Computed values

With optB88-vdW, we obtain for NbV3Mo2Si2 (niobium vanadium molybdenum silicide) in Pmm2, No. 25 (remark: doubtful: it includes the strain energy of another functional's geometry) an E_mix (ref. V2MoSi and Nb2MoSi, both P42/mmc) of 15.35 meV atom⁻¹.